| formula | case | method | remark | gain of s electrons in the atom's sphere (relative to the same atom without the defect) |
|---|---|---|---|---|
| amorphous InGaZnO4 | In atom (with a share of the trapped electrons; neighbours O at 2.04, 2.19 and 2.22 Å; nearest metal Ga at 2.63 Å; 2.53 Å from the defect) at an O vacancy holding one H (charge -1; as H on metal; the missing O was bonded to 1 In and 3 Ga; nearest metals Ga at 2.0 Å, Ga at 2.2 Å, Ga at 2.5 Å, In at 2.5 Å and In at 2.9 Å) | r2SCAN meta-GGA | a learned potential made the glass; metals trap two of the electrons, and in HSE06 such forms are almost never as stable as charge +1 | 0.20 |